{"formula": "YNb2Fe9", "sg": "#166", "xc": "DFT-r2SCAN", "Fe–Fe nearest-neighbor distance [Å]": 2.40, "shortest Nb–Fe bond length [Å]": 2.84, "shortest Y–Fe bond length [Å]": 2.86}
{"formula": "HfTiMnCo", "sg": "#216", "xc": "DFT-r2SCAN", "3d-projected electron count per Co site in the occupied bands": 7.8, "occupied Co 3d band center relative to the Fermi level [eV]": -2.31}